DFT results

Formula & Symmetry & Theory & Remark & Excess enthalpy over a mechanical mixture of P-3m1 NaCu$_{4}$S$_{4}$ and P-3m1 NaCu$_{4}$O$_{4}$ [meV atom⁻¹] \\
\hline
NaCu$_{4}$S$_{2}$O$_{2}$ & No. 156 & SCAN & doubtful: it includes the strain energy of another functional's geometry & 73.42 \\